Simulation summary

compound & symmetry & theory & colour CIELAB (L*) & colour CIELAB (a*) & colour CIELAB (b*) & colour CIELAB (C*) \\
\hline
cubic Nb₃Ga₂C & #213 & DFT-r2SCAN & 79 & 0.00 & 6 & 6 \\